According to DFT (PBEsol), SnFeCu2S4 in No. 42 (+2.25% [010]/[100] shear strain) has a calculated energy band gap of 0.00 eV. Experimentally, unstrained SnFeCu2S4 (I-42m) has a band gap of 1.3 eV.

At the rSCAN level, Zr2Hf2CN2 in No. 160 (+0.75% equibiaxial strain in (0001)) shows a calculated energy band gap of 0.00 eV.

According to HSE06 hybrid DFT, a 2D form of PbSe (using the SnSe cell parameters) has a calculated energy band gap of 1.55 eV.

At the HSE06@PBE level, Hf2ZnO5 in No. 63 shows a calculated energy band gap of 5.81 eV.

According to LAK, VTiO4 in No. 113 (+0.5% equibiaxial strain in (001)) has a calculated energy band gap of 0.00 eV.

At the DFT-LDA level, ordered Zr0.25Hf0.75Si in No. 36 (Cmc21 configuration, 40% heteroatomic pairs) shows a calculated energy band gap of 0.00 eV.

According to DFT (PBEsol), a 2D form of PdPtS4 (biaxial in-plane strain ε = -3%) has a calculated energy band gap of 1.08 eV.

At the PBE0@PBE level, α-AlNaO2 (uniaxially strained by +1% along [1-100], zero transverse strain) shows a calculated energy band gap of 7.08 eV.